We ran r2SCAN meta-GGA on Pd_i× in cubic PdHf2 [Fd-3m] (supercell of 24 atoms) and found that its density of electronic states g(E) within roughly 0.4 eV on either side of the Fermi level is 0.901 states/eV per atom.
We ran r2SCAN+SOC on Va_Ga× in cubic Ga2Mg [Fd-3m] (supercell of 48 atoms) and found that its density of electronic states g(E) within roughly 0.4 eV on either side of the Fermi level is 0.393 states/eV per atom.
We ran DFT (PBEsol) on Mg5InY8Ga2 [Cmmm] (close pair) and found that its density of electronic states g(E) within roughly 0.4 eV on either side of the Fermi level is 0.840 states/eV per atom and its defect–defect interaction energy (negative if attractive) is 0.121 eV.
We ran PBEsol+U on Ga_Nb in cubic NbO [Pm-3m] (substitution level 1/12) and found that its density of electronic states g(E) within roughly 0.4 eV on either side of the Fermi level is 0.361 states/eV per atom.
We ran r2SCAN meta-GGA on a neutral As vacancy in Y10Ga3As3 [P-62m] (32-atom cell) and found that its density of electronic states g(E) within roughly 0.4 eV on either side of the Fermi level is 0.680 states/eV per atom.
We ran r2SCAN+D3(BJ) on O_i× in monoclinic PtSTe [C2/m] (supercell of 36 atoms) and found that its density of electronic states g(E) within roughly 0.4 eV on either side of the Fermi level is 0.212 states/eV per atom.
We ran HSE06 hybrid DFT on orthorhombic InPd4Sr2As3 [C222] and found that its density of electronic states g(E) within roughly 0.4 eV on either side of the Fermi level is 0.432 states/eV per atom.
We ran DFT (PBEsol) on Bi_Zr in tetragonal NbZr2HfN4 [P4/mmm] (substitution level 1/8) and found that its density of electronic states g(E) within roughly 0.4 eV on either side of the Fermi level is 0.343 states/eV per atom.
We ran DFT-LDA on Cr_Al in cubic AlMn [Pm-3m] (substitution level 1/16) (remark: doubtful) and found that its density of electronic states g(E) within roughly 0.4 eV on either side of the Fermi level is 1.212 states/eV per atom, its spin polarization near the Fermi level is -64.33 %, its total spin moment per cell is 27.38 Bohr magnetons and its highest spin magnetic moment among all atomic sites is 1.878 Bohr magnetons.
We ran DFT (PBEsol) on Va_Pd× (next to 12 Pd) in cubic Pd7Fe [Fm-3m] (supercell of 32 atoms) and found that its density of electronic states g(E) within roughly 0.4 eV on either side of the Fermi level is 1.249 states/eV per atom, its spin polarization near the Fermi level is -26.15 %, its total spin moment per cell is 21.31 Bohr magnetons and its highest spin magnetic moment among all atomic sites is 3.379 Bohr magnetons.
When triclinic PdIrCa3Sr2 [P-1] is calculated with DFT (PBEsol), the density of electronic states g(E) within roughly 0.4 eV on either side of the Fermi level is 0.474 states/eV per atom and the formation energy referenced to the C2/m phases of Sr2Ca3Ir2 and Sr2Ca3Pd2 is -10.95 meV/atom.
When a neutral Sc vacancy in Sc2FeAl4Si2 [I4/mmm] (36-atom cell) is calculated with HSE06 hybrid DFT, the density of electronic states g(E) within roughly 0.4 eV on either side of the Fermi level is 0.332 states/eV per atom.
When trigonal NbAlCN [P3m1] is calculated with HSEsol, the density of electronic states g(E) within roughly 0.4 eV on either side of the Fermi level is 0.121 states/eV per atom.
We ran DFT (PBEsol) on a neutral V-on-W antisite (14-fold site) in V4W5 [I4/mmm] (27-atom cell) and found that its density of electronic states g(E) within roughly 0.4 eV on either side of the Fermi level is 0.881 states/eV per atom.
We ran SCAN+rVV10 on orthorhombic Pt2IrRh [F222] and found that its density of electronic states g(E) within roughly 0.4 eV on either side of the Fermi level is 1.210 states/eV per atom and its formation energy referenced to the I4/mmm phases of RhPt3 and RhIr3 is 38.51 meV/atom.
When tetragonal Sn2Pd4La [I4/mcm] is calculated with HISS, the density of electronic states g(E) within roughly 0.4 eV on either side of the Fermi level is 0.389 states/eV per atom.
When orthorhombic ordered Ta0.5Nb1.5Ru [Amm2] is calculated with HSE06 hybrid DFT (remark: doubtful: the average over energy may be far from the value at the Fermi level itself, and can even change the other way), the density of electronic states g(E) within roughly 0.4 eV on either side of the Fermi level is 0.598 states/eV per atom.
We ran TPSS on tetragonal In2Mg4N [I41/amd] and found that its density of electronic states g(E) within roughly 0.4 eV on either side of the Fermi level is 0.176 states/eV per atom.
We ran r2SCAN meta-GGA on Va_C× in hexagonal AlZr4C2Sb [P-6m2] (supercell of 32 atoms) and found that its density of electronic states g(E) within roughly 0.4 eV on either side of the Fermi level is 0.451 states/eV per atom.
When Sn_Ge (site 1 of 3) in orthorhombic IrPt3Sc2Ge4 [C222] (substitution level 1/12) is calculated with TM, the density of electronic states g(E) within roughly 0.4 eV on either side of the Fermi level is 0.444 states/eV per atom.
When Va_O× (site 2 of 9) in triclinic Zr4YO9 [P1] (supercell of 28 atoms) is calculated with vdW-DF-cx, the density of electronic states g(E) within roughly 0.4 eV on either side of the Fermi level is 0.197 states/eV per atom.
We ran DFT (PBEsol) on In_Ge (site 2 of 3) in trigonal IrGe4 [P3121] (substitution level 1/24) and found that its density of electronic states g(E) within roughly 0.4 eV on either side of the Fermi level is 0.272 states/eV per atom.
When Cr4GeC2As [P-6m2] is calculated with r2SCAN meta-GGA, the density of electronic states g(E) within roughly 0.4 eV on either side of the Fermi level is 0.637 states/eV per atom, the spin polarization near the Fermi level is 30.94 % and the highest spin magnetic moment among all atomic sites is 2.282 Bohr magnetons.
We ran r2SCAN+rVV10 on Ag2MnSbSe4 [Pmn21] and found that its density of electronic states g(E) within roughly 0.4 eV on either side of the Fermi level is 0.227 states/eV per atom, its spin polarization near the Fermi level is 20.98 % and its highest spin magnetic moment among all atomic sites is 4.248 Bohr magnetons.